DFT results

DFT (PBE) gives Ta substituting for Hf in HfZrN2 in P4/mmm (1 in 8) a mean density of states in a window of roughly ±0.4 eV centred on E_F of 0.309 states/eV per atom.